With PET-MAD-S 1.6 (machine-learned potential), we obtain for AuBiNb2O6 [Pmm2] (-3% biaxial strain in the (100) plane) a mean atomic volume of 13 Å³ per atom.